{"compound": "Mg2TlSbO6", "space_group": "R3", "method": "HSE06", "computed minimum direct band gap [eV]": 3.00}
{"compound": "InMn2O5", "space_group": "Pbam", "method": "r2SCAN+U", "maximum local moment m_max [μB]": 3.28, "saturation magnetisation μ_0M_s [T]": 0.00, "energy of the lowest non-ferromagnetic order relative to the ferromagnetic state [meV per magnetic atom]": -15}
{"compound": "PrRbSe4", "space_group": "C2", "method": "r2SCAN+rVV10", "volume [A^3/atom]": 30.9}
{"compound": "BiSnNb6", "space_group": "Pm-3", "method": "r2SCAN", "net spin moment [μB/atom]": 0.00}
{"compound": "Li2YAg2Te4", "space_group": "P-3m1", "method": "optB86b-vdW", "formation enthalpy [eV/atom]": -0.74}
{"compound": "WRu2O6", "space_group": "Pna2_1", "method": "r2SCAN+U", "theoretical density [g/cm3]": 8.49}
{"compound": "SnRh", "space_group": "P6/mmm", "method": "PBEsol", "G-modulus [GPa]": 79, "Young's modulus of elasticity [GPa]": 202}
{"compound": "W2Sn3O9", "space_group": "P2_1/c", "method": "r2SCAN", "G-modulus [GPa]": 10, "Young's modulus of elasticity [GPa]": 25}